Computed values

vacuum-separated HfO2 (110) slab containing 8 cation planes and constructed from the non-centrosymmetric orthorhombic structure (space group Pca2_1), polar axis c, with 1 × (O replaced by NH) on each face per 36 Å² cell by HSE06 on r2SCAN+rVV10 geometries (remark: not checked against measurements; sensitive to the arrangement of H) → magnitude of the difference between its faces' vacuum levels 0.01 eV, change in ionisation energy from the bare film (from the bulk band edge, mean of both faces) -0.11 eV
slab model of the tetragonal Hf0.5Zr0.5O2 (112) surface (P42/nmc, free-standing, 8 cation layers), indexed on a 3.6 × 3.6 × 5.2 Å cell, Hf and Zr in alternate planes, with 1 HF taken up on each face per 37 Å² cell by r2SCAN+rVV10 (remark: not checked against measurements; it may have no barrier to the lower form; sensitive to the arrangement of H; only metastable) → magnitude of the difference between its faces' vacuum levels 0.10 eV
M-phase (P21/c) ZrO2 (011) film with 8 layers of metal ions and vacuum on both sides, with 1 HF taken up on each face per 38 Å² cell by LDA on r2SCAN+rVV10 geometries (remark: not checked against measurements; sensitive to the arrangement of H) → magnitude of the difference between its faces' vacuum levels 0.00 eV
anatase TiO2 (112) (bulk I41/amd, free-standing slab, 6 cation layers), with 3 H2O taken up on each face per 29 Å² cell by r2SCAN on r2SCAN+rVV10 geometries (remark: not checked against measurements; some molecules are loosely bound and turn easily; sensitive to the arrangement of H) → magnitude of the difference between its faces' vacuum levels 0.01 eV